{"formula": "Si substituting for Ni at the (101) twin boundary in MnP-type NiSi", "case": "most stable site, one antisite atom per 1.01 nm²", "xc": "DFT (r2SCAN)", "shortest Si-Ni distance from the antisite atom [Å]": 2.28, "shortest Si-Si distance from the antisite atom [Å]": 2.52, "Bader charge of the Si antisite atom [e]": 0.20, "Voronoi volume of the Si antisite atom [Å³]": 13.6}